With ωB97X-D3(BJ), we obtain for gas-phase silyl group transfer between NiCl2 and SiH4 producing Ni(SiH3)Cl and HCl a newly formed Ni–Si bond distance in product 1 of 2.32 Å, a Mayer's bond order for the new nickel-silicon bond in the first-listed product of 0.97, a q_Hirshfeld(Ni) in product 1 of 0.34 e, a length of the newly formed H–Cl bond in the second product of 1.28 Å and a H–Cl Mayer bond order in the second product (new bond) of 0.99.